Simulation summary

gaseous RhH(CO)2, name: dicarbonylhydridorhodium
functional: ωB97M-V without VV10//ωB97X-D3(BJ)
dipole moment: 1.60 D

4-layer MoS₂ with AbA BcB CaC AbA stacking, planes listed from the bottom, A/B/C for anions, doped via symmetric top and back gates, Fermi-Dirac smearing of 300 K, coordinates frozen, lower vacuum potential subtracted from upper, both extrapolated to halfway between the outermost atoms
functional: LDA
remark: the same calculation in r2SCAN+rVV10 missed its lab check
electrostatic potential step with 3×10¹³ holes per cm²: -118.1 mV
electrostatic potential step with 1×10¹³ holes per cm²: -194.8 mV
electrostatic potential step with 0.3×10¹³ holes per cm²: -232.8 mV
electrostatic potential step with no carriers: -250.9 mV
electrostatic potential step with 0.3×10¹³ electrons per cm²: -226.7 mV
electrostatic potential step with 1×10¹³ electrons per cm²: -177.0 mV

amorphous mixed oxide of indium, gallium and zinc in the atomic proportions 3:1:2, Zn atom (bonded to 5 O at 1.88 to 2.45 Å), sample 4, generated by quenching, no defect introduced
functional: LAK on r²SCAN geometries
remark: such values missed their lab check; a learned potential made the glass
quadrupole coupling C_Q of ⁶⁷Zn: -22.9 MHz

alpha-quartz SiO2 [P3221], Ag on Si's site, charge 0, spin 1/2, about C2 symmetry, nucleus: Si with 4 O at 1.61 to 1.62 Å, 4.13 Å from the atom with the most spin, mean of 2 alike
functional: DD-PBE0 on HSE06 geometries
remark: HSE06, which gave the structure, may spread the hole too far
net spin on the atom (in its Voronoi cell): 0.001 electrons

La_Hf–V_O pair at the 180° (110) DW in polar o-phase HfO₂ (Pca2_1), with the tetragonal pattern reversed and the polar layers in register, charge +1, defect at (0, 0, 0) and (0.25, -0.25, 0.25) of the non-polar parent's cell, 3-fold O site, one defect per 73 Å² of wall
functional: PBEsol on r²SCAN+rVV10 geometries
remark: not checked against measurements; the wall slides freely from some places; uncorrected for its images' field, which can attract the wall
binding energy to the wall (positive if they attract): 1.043 eV

Ru (0001), bare, bis(ethylcyclopentadienyl)ruthenium adsorbed on a full inhibitor layer of ethanol (bound by EtOH → C2H5O* + ½ H2; 5.7 per nm²), less one molecule per cell,, 1.57 nm² surface unit cell, gas-phase pressure of 10 Pa
functional: transition-state theory on optB88-vdW//r²SCAN+rVV10
remark: not checked against measurements; with estimated vibrations
log10 of the equilibrium fractional coverage by the intact molecule, ignoring reactions (250 °C): -6.8

amorphous ternary oxide containing indium and gallium in a mole ratio of 3 to 1, O atom (bonded to 4 In; 2.52 Å from the defect) at an O vacancy holding one H (charge -1; as H on metal; the missing O was bonded to 4 In; nearest metals Ga at 1.6 Å, In at 2.2 Å, In at 2.3 Å, In at 2.6 Å and In at 3.7 Å)
functional: LAK on r²SCAN geometries
remark: such values missed their lab check; a learned potential made the glass; it may ionize in a larger cell; metals trap two of the electrons, and in HSE06 such forms are almost never as stable as charge +1
quadrupole coupling C_Q of ¹⁷O: 2.83 MHz

bare NiAl(110), reaction HfCl4 → HfCl3* + Cl* at a full inhibitor layer of aniline (bound by aniline → C6H6N* + ½ H2; 4.3 per nm²), less one molecule per cell,, 0.92 nm² cell
functional: optB88-vdW//r²SCAN+rVV10
remark: not checked against measurements; the top may be a constrained point on the way into the layer
transition-state energy (relative to the separated reactants): -0.06 eV
shift of the transition-state energy by the inhibitor (inhibited less uninhibited surface, each at its best site): 0.93 eV

m-HfO₂(1̄11) chlorinated to 9.2 Cl per nm², reaction Hf(OCH3)4* → Hf vacancy + Hf(OCH3)4(g) at a top Hf atom (originally bonded to 4 O and 3 Cl), 1.31 nm² surface cell
functional: HSE06-D3(BJ)//r²SCAN+rVV10
remark: not checked against measurements; a state may be metastable; includes the strain of a crowded layer; may include a rearrangement of the surface
desorption energy of the etch product: 3.72 eV

wurtzite GaN with 4.17% Ca and 4.17% Hf on the cation sublattice, unstressed single-domain crystal, disorder represented by a single Ga₄₄Ca₂Hf₂N₄₈ quasirandom cell
functional: PBEsol
remark: not checked against measurements
elastic constant C11: 311 GPa
elastic constant C12: 128 GPa
elastic constant C13: 101 GPa
elastic constant C33: 324 GPa
elastic constant C44: 82 GPa

polar Pca2₁ phase of Hf₀.₅Zr₀.₅O₂ with 9.38 cat.% Pb and compensating vacancies on 4.69% of O sites, zero stress, single Zr₁₅Hf₁₄Pb₃O₆₁ SQS cell, homogeneous polarization switching with polar and spacer layers interchanged
functional: r2SCAN
remark: the same calculation in r2SCAN+rVV10 missed its lab check; real films switch at far lower fields
intrinsic coercive field from the path's steepest slope (forward): 7.0 MV/cm
intrinsic coercive field from the path's steepest slope (backward): 2.8 MV/cm

single gas-phase pair of neutral Co and Nb atoms, collision: head-on, energy: CM frame, electronic state: lowest found
functional: scalar-relativistic ωB97M-V
remark: not checked against measurements
distance of closest approach (at 1 eV): 1.647 Å
distance of closest approach (at 3 eV): 1.544 Å
distance of closest approach (at 10 eV): 1.393 Å
distance of closest approach (at 30 eV): 1.218 Å
distance of closest approach (at 100 eV): 0.997 Å
distance of closest approach (at 300 eV): 0.796 Å

amorphous Hf0.5Zr0.5O2 on amorphous SiO2, O atom (bonded to 3 Hf at 2.00 to 2.19 Å; 4.4 Å into the amorphous Hf0.5Zr0.5O2 from the interface) in a stack
functional: HSE06 ΔSCF
remark: atoms' shifts narrowly missed their lab check; one small model of the interface
core-level O 1s binding-energy shift (relative to the mean line inside the amorphous Hf0.5Zr0.5O2): -0.41 eV

dimethylaluminium chloride adsorbed on adsorbate-free Cu(111), coverage 1.14 × 10¹⁴ cm⁻², molecular state
functional: vdW-DF2
remark: the same calculation in r2SCAN+rVV10 missed its lab check
adsorption energy (against half a free [AlMe2Cl]2 molecule): 0.02 eV

SnO₂ (P42/mnm) heavily doped with F to 1.7×10²¹ cm⁻³ (3.12% substitution of O), periodically doped with neutral impurities, r2SCAN cell parameters from before doping, excluding SOC
functional: LAK on r²SCAN geometries
remark: the same calculation in HSE06 missed its lab check
rise of the absorption edge (undoped host with as many electrons in rigid bands): 1.776 eV
optical effective mass (undoped host with as many electrons in rigid bands): 0.454 m_e
unscreened plasma energy (undoped host with as many electrons in rigid bands): 2.29 eV

IGZO (InGaZnO₄) [P2/m, monoclinic], zinc divacancy (V_Zn–V_Zn), cation-ordered structure, lowest-energy configuration for each charge state
functional: HSE06
remark: the pair may not be bound; the supercell may bias an open shell's anisotropy; not checked against measurements
lowest principal value of the elastic dipole (positive if it expands the crystal) (charge -3, Fermi level at the valence band top): -7.1 eV
middle principal value of the elastic dipole (positive if it expands the crystal) (charge -3, Fermi level at the valence band top): 4.5 eV
highest principal value of the elastic dipole (positive if it expands the crystal) (charge -3, Fermi level at the valence band top): 7.7 eV